compound	space group	system	functional	remark	result
CoNi5Cu4	P4/mmm	-	PBEsol	-	magnetic moment per atom 0.29 μB per atom
Li2YScSe4	P2/m	neutral vacant Li site (site 1 of 2), 32-site supercell, all Δμ = 0 relative to the elemental phases	SCAN+rVV10	doubtful: it includes the strain energy of another functional's geometry	formation energy 3.20 eV
ZrAg4	I4/m	(110) face, thickness t = 9.2 Å	HSE06	doubtful: it includes the strain energy of another functional's geometry	surface energy per unit area 1.21 J/m2
Sn2GeSi3N8	Cm	C atom occupying a N lattice site (site 1 of 6), 1/16 substitution	TM	doubtful: it includes the strain energy of another functional's geometry	substitution energy E_sub 3.08 eV
YScAlInN4	P2/m	neutral vacant Sc site, cell size N_atoms = 32	r²SCAN	-	average outward breathing displacement of the defect's nearest neighbours 0.115 angstrom; largest displacement of a host atom 0.140 angstrom
ScZr2InN	P4/mmm	neutral Sc antisite on the Zr site, 30-site supercell, all Δμ = 0 relative to the elemental phases	MACE-MPA-0 (machine-learned potential)	-	formation energy -0.32 eV
MgAl4O7	C2/c	neutral vacant Al site (site 1 of 2), cell size N_atoms = 48	r²SCAN	-	total magnetization of the cell 3 Bohr magnetons; largest single-site spin moment (m_max) 0.731 Bohr magnetons
Pb4Cd2Se5Te	P-3m1	(10-10) face, thickness t = 7.4 Å	optB88-vdW	-	surface energy per unit area 0.51 J/m2
Al5PAsSb3	R3m	Si atom occupying an Al lattice site (next to 3 P and 1 Sb), 1/20 substitution	r²SCAN+rVV10	doubtful: the moment doesn't fit the electron count, so bands are partly filled on this k-mesh	total magnetization of the cell 0.556 Bohr magnetons; largest single-site spin moment (m_max) 0.120 Bohr magnetons
La5Rh2Ge	Fmmm	Sn atom occupying a Ge lattice site, 1/4 substitution	r²SCAN+SOC	-	near-Fermi-level density of states (DOS, window half-width ≈ 0.4 eV) 0.866 states/eV per atom
HfTe5	-	neutral Hf-on-Te antisite (site 5 of 5) in a sheet, 30-atom cell	HSE06	doubtful: a label or description may not fit the structure that was computed	thickness d from the bottommost to the topmost atom 4.864 angstrom; average outward breathing displacement of the defect's nearest neighbours -0.220 angstrom; largest displacement of a host atom 2.126 angstrom
Zn4SSe2Te	R3m	(11-20) face, thickness t = 4.0 Å	vdW-DF3-opt2	doubtful: it includes the strain energy of another functional's geometry	surface energy per unit area 0.36 J/m2